compound, symmetry, case, functional, remark, result, experimental value
AgGa₄Al₃, "C2/m, monoclinic", "(010)-oriented surface, 4.3 Å slab", optB88-vdW, -, workfunction 4.34 eV, -
wurtzite SiC, -, -, r2SCAN+D3(BJ)-ATM, -, calculated widest DOS gap near the Fermi level EF 2.642 eV; calculated highest occupied to lowest unoccupied eigenvalue gap 2.642 eV, band gap 3.2 eV (2H)
Sr₂Ni₄GeSi, "P-3m1, trigonal", "(10-10)-oriented surface, 10.5 Å slab", GAM, doubtful, density of states within about 0.2 eV of the Fermi energy 0.705 states/eV per atom, -
Na2YScSe4, P2/m, "S substituting for Se (next to 3 Na, 2 Sc and 1 Y), 4.17% S", HISS, -, calculated widest DOS gap near the Fermi level EF 2.853 eV; calculated highest occupied to lowest unoccupied eigenvalue gap 2.853 eV, -
HfPd₂Au, "P4/mmm, tetragonal", "(110)-oriented surface, 7.3 Å slab", r2SCAN+SOC, doubtful: it includes the strain energy of another functional's geometry, surface energy 1.40 J/m^2, -
RbCaF3, P4/mbm, -, r2SCAN+D3(BJ)-ATM, -, electron effective mass 0.51 m_e, -
Ga₃Al₅P₅Sb₃, "Pmm2, orthorhombic", "B substituting for Al (site 2 of 5), substituted fraction x = 1/10", PBEsol+D3(BJ), -, calculated widest DOS gap near the Fermi level EF 0.353 eV; calculated highest occupied to lowest unoccupied eigenvalue gap 0.353 eV, -
KCrS₂O₈, "P-3, trigonal", "vanadium substituting for S, substituted fraction x = 1/6", hybrid DFT (HSE06), -, calculated widest DOS gap near the Fermi level EF 3.605 eV; calculated highest occupied to lowest unoccupied eigenvalue gap 0.952 eV; total magnetization of the cell 8 Bohr magnetons; highest spin magnetic moment among all atomic sites 2.390 Bohr magnetons, -